Pca2₁ HfO$_2$ with Al on 3.12% and P on 3.12% of the cation sites, relaxed lattice parameters and positions (zero stress), one Hf$_{30}$AlPO$_{64}$ SQS, no configurational averaging
functional: r²SCAN
remark: not checked against measurements; a more distorted form of the stress-free polar phase is lower
mean high-frequency relative permittivity: 4.60

Ge-Sn co-doped m-ZrO$_2$ (P21/c), 6.25 cat% Ge and 6.25 cat% Sn, relaxed lattice parameters and positions (zero stress), one Zr$_{28}$Ge$_2$Sn$_2$O$_{64}$ SQS, no configurational averaging
functional: GGA-PBEsol
remark: not checked against measurements
mean high-frequency relative permittivity: 5.24

ferroelectric orthorhombic Hf$_{0.5}$Zr$_{0.5}$O$_2$ (space group Pca21) with 1.56% of the anion sites occupied by S, relaxed lattice parameters and positions (zero stress), one Hf$_{16}$Zr$_{16}$O$_{63}$S SQS, no configurational averaging
functional: r²SCAN
remark: not checked against measurements
mean high-frequency relative permittivity: 4.98

tetragonal (P42/nmc) Hf0.5Zr0.5O2 with Gd on 12.5% of the cation sites, Si on 6.25% of the cation sites and compensating vacancies on 3.12% of the O sites, stress-free, one quasi-random Hf13Zr13Gd4Si2O62 cell
functional: HSE
remark: not checked against measurements; the tetragonal cell is distorted, and is tetragonal only on average
mean high-frequency relative permittivity: 4.39

Y,Gd-codoped m-ZrO$_2$ (P21/c), 3.12% Y and 3.12% Gd per cation site, compensating V_O on 1.56% of O sites, relaxed lattice parameters and positions (zero stress), one Zr$_{30}$YGdO$_{63}$ SQS, no configurational averaging
functional: r²SCAN
remark: not checked against measurements
mean high-frequency relative permittivity: 4.76

Pca2₁ HfO$_2$ with Sc on 12.5% and Mo on 6.25% of the cation sites, relaxed lattice parameters and positions (zero stress), one Hf$_{26}$Sc$_4$Mo$_2$O$_{64}$ SQS, no configurational averaging
functional: GGA-PBEsol
remark: not checked against measurements
mean high-frequency relative permittivity: 5.42

Ge/Ce co-doped tetragonal ZrO$_2$ (P42/nmc) with 3.12% Ge and 3.12% Ce on the cation sites, relaxed lattice parameters and positions (zero stress), one Zr$_{30}$GeCeO$_{64}$ SQS, no configurational averaging
functional: GGA-PBEsol
remark: not checked against measurements
mean high-frequency relative permittivity: 5.64

polar Pca2₁ phase of HfO$_2$ with 6.25 cat.% Tm and compensating vacancies on 1.56% of O sites, relaxed lattice parameters and positions (zero stress), one Hf$_{30}$Tm$_2$O$_{63}$ SQS, no configurational averaging
functional: r²SCAN
remark: not checked against measurements
mean high-frequency relative permittivity: 4.65

polar orthorhombic (Pca21) HfO2 with Y on 6.25% of the cation sites and compensating vacancies on 1.56% of the O sites, with the dopants filling adjacent cation planes in turn, normal to the polar phase's b axis, stress-free, Hf30Y2O63 cell
functional: r²SCAN+rVV10
remark: not checked against measurements
mean high-frequency relative permittivity: 4.67

ferroelectric orthorhombic HfO$_2$ (space group Pca21) with 1.56% of the anion sites occupied by S, Hf$_{32}$O$_{63}$S periodic cell, no epitaxial constraint, relaxed lattice
functional: HSE
remark: not checked against measurements
mean high-frequency relative permittivity: 4.51

t-phase ZrO$_2$ (P42/nmc) with 6.25% Tm (cation-site basis) and 1.56% compensating O vacancies (O-site basis), relaxed lattice parameters and positions (zero stress), one Zr$_{30}$Tm$_2$O$_{63}$ SQS, no configurational averaging
functional: r²SCAN+rVV10
remark: not checked against measurements
mean high-frequency relative permittivity: 5.04

Ca/Mo co-doped tetragonal HfO$_2$ (P42/nmc) with 3.12% Ca and 3.12% Mo on the cation sites, relaxed lattice parameters and positions (zero stress), one Hf$_{30}$CaMoO$_{64}$ SQS, no configurational averaging
functional: r²SCAN
remark: not checked against measurements; the tetragonal cell is distorted, and is tetragonal only on average
mean high-frequency relative permittivity: 4.75